Simulation summary

crystal	symmetry	system	functional	remark	defect formation energy [eV]
ZrTi3N2	Amm2, No. 38	neutral nitrogen-site vacancy (next to 5 Ti and 1 Zr), 24-atom cell, from the pure elements	DFT-LDA	doubtful: it includes the strain energy of another functional's geometry	5.27
Ta3Nb2Au	P4/mmm	neutral Nb-on-Ta antisite (next to 4 Au, 4 Nb and 6 Ta), 24-atom cell, from the pure elements	r2SCAN meta-GGA	-	-0.06